Q: What does RPBE give for a defect pair of an interstitial hydrogen atom and a titanium monovacancy in tetragonal Al3Ti (space group #139) (Al3Ti-type structure) (remark: not checked against measurements)?
A: The E_f − E_f,min for H sites, Al-rich limit bounded by zero native defect formation energy is 0.45 eV, the E_f − E_f,min for H sites, Ti-rich limit bounded by zero native defect formation energy is 2.25 eV and the formation energy relative to the most stable H site, at the midpoint of the chemical potential range is 1.35 eV.